Calculated properties

According to DFT (LDA), BeZnI2Br2 (space group C2) (remark: doubtful: it includes the strain energy of another functional's geometry) has an E_mix (ref. BeZnI4 and BeZnBr4, both I222) of 6.651 meV/atom.